Simulation summary

crystal, symmetry, case, theory, remark, result, measured
Sr4ZnCdPb4O2S12, P-4, -, r²SCAN, doubtful, hole mass (harmonic mean over directions) 0.480 m_e, -
YLuO3, Pnma, "(100) biaxial strain, ε = +1.5%", r²SCAN, -, "hole mass (harmonic mean over directions) 1.007 m_e; energy relative to the unstrained cell 4.365 meV/atom; mean in-plane stress, positive in tension 3.851 GPa", -
Ag2InF5, Cmcm, -, GGA-PBEsol, -, hole mass (harmonic mean over directions) 3.124 m_e, -
YTaN2O, P4mm, at 10 GPa, TPSS, -, hole mass (harmonic mean over directions) 0.414 m_e, -
SrZrN2, I-42d, at 6 GPa, r2SCAN-L, -, hole mass (harmonic mean over directions) 1.028 m_e, -
wurtzite ZnTe, P63mc, -, WC, -, hole mass (harmonic mean over directions) 0.228 m_e, "ZnTe (zincblende, F-43m): hole mass = 0.65 m_e (300 K)"
Ba2TlO3F, P4/nmm, with the lattice vectors of Ba2InO3F, r²SCAN, -, hole mass (harmonic mean over directions) 0.811 m_e, -
ordered Zn0.5Cd0.5Te, P-4m2, +1.5% axial strain in the [110] direction, DFT-LDA, -, hole mass (harmonic mean over directions) 0.143 m_e, -
C13H10N4Te5, C2, -, rVV10, -, hole mass (harmonic mean over directions) 1.116 m_e, -
RbY2TlSe4, P-6m2, +1% biaxial strain in the (11-20) plane, r²SCAN, -, "hole mass (harmonic mean over directions) 0.710 m_e; energy relative to the unstrained cell 1.438 meV/atom; mean in-plane stress, positive in tension 0.794 GPa", -
Y2Sc3GaN6, Pm, -, GGA-PBEsol, doubtful: the gap is so narrow that the bands may be inverted, hole mass (harmonic mean over directions) 0.366 m_e, -
Al3B2As5, Imm2, on the lattice of Ga3B2As5, MS0, -, hole mass (harmonic mean over directions) 0.261 m_e, -